| Compound | System | Theory | Remark | Result |
|---|---|---|---|---|
| Al-doped In$_{2}$O$_{3}$ (Ia-3, 9.5×10²⁰ cm⁻³, 3.12% of In sites substituted) | periodic array of neutral dopants, site beside 6 O, at the undoped r2SCAN lattice, site symmetry -3, no spin-orbit coupling | TASK on r²SCAN geometries | not checked against measurements; another form is close in energy, and other methods may prefer it | host-band free-carrier density normalised to the dopant density 0.00 |
| SiGe (F-43m) with C on 6.25% of the Si sites (1.5×10²¹ cm⁻³) | ordered alloy, periodic array of neutral dopants, at the undoped r2SCAN lattice, no spin-orbit coupling | LAK on r²SCAN geometries | not checked against measurements | host-band free-carrier density normalised to the dopant density 0.00 |
| heavily doped Ge (Fd-3m) with Pb substituting for 1.56% of the host atoms (6.8×10²⁰ cm⁻³) | periodic array of neutral dopants, at the undoped r2SCAN lattice, no spin-orbit coupling, conduction band edge taken at L | HSE06 on r²SCAN geometries | not checked against measurements | host-band free-carrier density normalised to the dopant density 0.00 |
| ZnO (hexagonal, P63mc) with 6.25% Ca occupancy on the Zn site (2.6×10²¹ cm⁻³) | periodic array of neutral dopants, at the undoped r2SCAN lattice, no spin-orbit coupling | LAK on r²SCAN geometries | not checked against measurements | host-band free-carrier density normalised to the dopant density 0.00 |
| 4H-SiC (space group P6₃mc) with 1.56% of the Si atoms replaced by Ge (7.6×10²⁰ cm⁻³) | periodic array of neutral dopants, site beside 4 C (hexagonal), at the undoped r2SCAN lattice, site symmetry 3m, no spin-orbit coupling | DFT-r2SCAN | not checked against measurements; another form is close in energy, and other methods may prefer it | host-band free-carrier density normalised to the dopant density 0.00 |
| SnO$_{2}$ (P42/mnm) doped on the Sn site at an atomic ratio Ti/(Ti+Sn) of 4.17% (1.1×10²¹ cm⁻³) | periodic array of neutral dopants, at the undoped r2SCAN lattice, no spin-orbit coupling | LAK on r²SCAN geometries | not checked against measurements | host-band free-carrier density normalised to the dopant density 0.00 |
| Fd-3m silicon host with germanium impurities at 3.12% occupancy of the Si site (1.5×10²¹ cm⁻³) | periodic array of neutral dopants, at the undoped r2SCAN lattice, no spin-orbit coupling | TASK on r²SCAN geometries | not checked against measurements | host-band free-carrier density normalised to the dopant density 0.00 |
| InGaZnO4 (R3m) with Lu on 25% of the In sites (3.1×10²¹ cm⁻³) | crystal with Ga and Zn in separate layers, periodic array of neutral dopants, at the undoped r2SCAN lattice, no spin-orbit coupling | HSE06 on r²SCAN geometries | not checked against measurements | host-band free-carrier density normalised to the dopant density 0.00; computed undoped band-gap energy E$_{g0}$ 2.996 eV; computed E$_{LUMO}$ − E$_{HOMO}$ of the doped cell over the sampled k-points 3.281 eV |
| InGaZnO4 (R3m) with Be on 6.25% of the Zn sites (7.7×10²⁰ cm⁻³) | crystal with Ga and Zn in separate layers, periodic array of neutral dopants, at the undoped r2SCAN lattice, no spin-orbit coupling | LAK on r²SCAN geometries | not checked against measurements | host-band free-carrier density normalised to the dopant density 0.00 |
| In2O3 (Ia-3) with Al on 6.25% of the In sites (1.9×10²¹ cm⁻³) | periodic array of neutral dopants, site beside 6 O, at the undoped r2SCAN lattice, site symmetry -3, no spin-orbit coupling | LAK on r²SCAN geometries | not checked against measurements; another form is close in energy, and other methods may prefer it | host-band free-carrier density normalised to the dopant density 0.00 |
| P42/mnm phase of SnO$_{2}$ in which hafnium substitutes for 2.08% of the tin atoms (5.7×10²⁰ dopants per cm³) | periodic array of neutral dopants, at the undoped r2SCAN lattice, no spin-orbit coupling | LAK on r²SCAN geometries | not checked against measurements | host-band free-carrier density normalised to the dopant density 0.00 |
| GaAs (space group F-43m) doped with 3.4×10²⁰ cm⁻³ Bi occupying 1.56% of the As sublattice | periodic array of neutral dopants, at the undoped r2SCAN lattice, no spin-orbit coupling | TASK on r²SCAN geometries | not checked against measurements | host-band free-carrier density normalised to the dopant density 0.00 |